Computed values

Within r2SCAN with HSE06 band edges, Li on Al's site in Ga7AlAs8 [F-43m] (an ordered alloy) (remark: a further charge may be stable) is found to have a max. stable charge state q of 0.00 e and a lowest stable charge state of -2 e.